| Formula | Functional | Remark | log10 of the high-pressure-limit rate constant (cm³ molecule⁻¹ s⁻¹) at 100 °C | log10 of the high-pressure-limit rate constant (cm³ molecule⁻¹ s⁻¹) at 200 °C | log10 of the high-pressure-limit rate constant (cm³ molecule⁻¹ s⁻¹) at 300 °C | log10 of the high-pressure-limit rate constant (cm³ molecule⁻¹ s⁻¹) at 400 °C |
|---|---|---|---|---|---|---|
| the gas-phase protolysis Ru(CH3)Cp(CO)2 + CH3OH → Ru(CH3O)(CH3)(CO)2 + CpH | transition-state theory with Eckart tunneling on ωB97M-V//ωB97X-D3(BJ) | this method missed its lab check on rates | -34.4 | -30.0 | -27.2 | -25.2 |